Computed values

Within r²SCAN+rVV10, Sn6Ge7Te10S3 (R3) is found to have an enthalpy of formation of -0.2 eV/atom. Within hybrid DFT (HSE06), LiMoO2 (F-43m, no. 216) is found to have an enthalpy of formation of -1.9 eV/atom.